Computed values

[HSE06] Cs2F10H4V (No. 14): calculated direct band gap = 3.56 eV
[r2SCAN] CuGaNiZn (No. 216): 4s-projected electron count per Ga site in the occupied bands = 1.4, E_F-referenced center of mass of the occupied Ga 4s partial DOS = -7.64 eV, 4p-projected electron count per Ga site in the occupied bands = 3.1, E_F-referenced center of mass of the occupied Ga 4p partial DOS = -4.17 eV